Computed values

With r2SCAN meta-GGA, we obtain for an O atom (bonded to 3 In and 1 Ga; 3.39 Å from the defect) at interstitial H (charge -1; as a hydroxyl; nearest metals In at 2.6 Å, In at 2.7 Å, In at 2.9 Å, Ga at 3.1 Å and In at 3.3 Å) in amorphous InGaZnO4 of low density (5.53 g/cm³) (remark: such values missed their lab check; a learned potential made the glass; metals trap two of the electrons, and in HSE06 such forms are almost never as stable as charge +1) a ¹⁷O quadrupolar coupling constant C_Q of 3.26 MHz and an asymmetry parameter of the nuclear quadrupole interaction of 0.47.